Simulation summary

[DFT-r2SCAN] CaPt4Si2 (P42/mnm, tetragonal): ρ = 12.69 g/cc, energy relative to competing phases = 50 meV per atom, cohesive energy of the solid = 5.80 eV per atom, electronic DOS g(E_F) = 0.43 per eV per atom